r2SCAN on HSE06 geometries predicts that Ir on Zr's site in monoclinic ZrO2 [P21/c] (charge +3, spin 2, about C1 symmetry, nucleus: O with 1 Ir at 1.92 Å and 2 Zr at 2.15 to 2.16 Å, 1.92 Å from the atom with the most spin) (remark: in a test radical the isotropic part was over 25% off the all-electron value) has an isotropic ¹⁷O hyperfine coupling a of -4.92 MHz and an axial ¹⁷O hyperfine coupling b (A∥ = a + 2b) of -4.65 MHz.

PBEsol on HSE06 geometries gives the nitrogen–copper complex (N_O–Cu_i) in alpha-alumina [R-3c, rhombohedral] (charge +2, spin 1, about C1 symmetry, nucleus: O with 4 Al at 1.90 to 2.09 Å and 1 Cu at 1.94 Å, 1.94 Å from the atom with the most spin, mean of 2 alike) an isotropic ¹⁷O hyperfine coupling a of -17.5 MHz, an axial ¹⁷O hyperfine coupling b (A∥ = a + 2b) of -13.0 MHz and a net spin on the atom (in its Voronoi cell) of 0.150 electrons.

r2SCAN on HSE06 geometries gives the carbon–tantalum complex (CO–TaHf) in m-hafnium oxide (charge 0, spin 1/2, on the O site with 4 Hf at a mean 2.20 Å, about C1 symmetry, nucleus: O with 3 Hf at 2.04 to 2.15 Å, 2.9 Å from the atom with the most spin) (remark: this charge is never the stable one; in a test radical the isotropic part was over 25% off the all-electron value) an isotropic ¹⁷O hyperfine coupling a of -10.0 MHz and an axial ¹⁷O hyperfine coupling b (A∥ = a + 2b) of -4.49 MHz.

r2SCAN on HSE06 geometries predicts that the aluminum–fluorine complex (AlZr–FO) in HZO [Pc, monoclinic] (polar orthorhombic phase, Hf and Zr in alternate (001) planes, charge +1, spin 1/2, on the O site with 2 Hf and 1 Zr at a mean 2.11 Å, about C1 symmetry, nucleus: O with 1 Al at 1.97 Å, 1 Zr at 2.08 Å, 1 Hf at 2.23 Å and 1 O at 2.27 Å, 2.27 Å from the atom with the most spin) (remark: a lower, rearranged state exists; in a test radical the isotropic part was over 25% off the all-electron value) has an isotropic ¹⁷O hyperfine coupling a of -64.1 MHz and an axial ¹⁷O hyperfine coupling b (A∥ = a + 2b) of -44.9 MHz.